{"compound": "cubic diamond (carbon)", "system": "substitutional Cl", "method": "DD-RSH-CAM", "d_NN(Cl–C) at q = -1 [angstrom]": 1.71, "Cl off-site displacement, q = -1 [angstrom]": 0.42, "d_NN(Cl–C) at q = -2 [angstrom]": 1.71, "Cl off-site displacement, q = -2 [angstrom]": 0.47}